pristine Mo(110), reaction TaCl5 → TaCl4* + Cl* at a full inhibitor layer of butanethiol (bound by BuSH → C4H9S* + ½ H2; 5.9 per nm²), 1.54 nm² cell, gas at 10 Pa / transition-state theory on r²SCAN+rVV10 (remark: not checked against measurements; from a constrained structure, not a true saddle; its electronic state is in doubt; the inhibitors move aside, over an unknown barrier; the top may be a constrained point on the way into the layer; with estimated vibrations) / log10 of the prefactor of the reaction from the adsorbed state in s⁻¹ (400 °C) 12.2 / log10 of the rate constant of the reaction from the adsorbed state in s⁻¹ (400 °C) -11.6
bare Ru(0001), reaction [C4H9S]* + Ta(NMe2)5 → NMe2* + [C4H9S]Ta(NMe2)4 (Ta(NMe2)5 = pentakis(dimethylamido)tantalum) at a full inhibitor layer of butanethiol (bound by BuSH → C4H9S* + ½ H2; 5.7 per nm²), less one molecule per cell,, 1.57 nm² cell, gas at 10 Pa / transition-state theory on r²SCAN+rVV10 (remark: not checked against measurements; a structure isn't fully relaxed; an inhibitor lifts off the surface, over an unknown barrier; from a constrained structure, not a true saddle; with estimated vibrations) / log10 of the prefactor of the reaction from the adsorbed state in s⁻¹ (250 °C) 9.0 / log10 of the rate constant of the reaction from the adsorbed state in s⁻¹ (250 °C) -51.2